DFT results

DD-r²SCAN predicts that vanadium (V, which isn't a vacancy) on Al's site in α-Al2O3 (R-3c) (net spin 2 μB at charge 0 and 3 μB at charge -1) has an E(0/1-) - E_VBM of 5.91 eV and an E_CBM - E(0/1-) of 4.24 eV.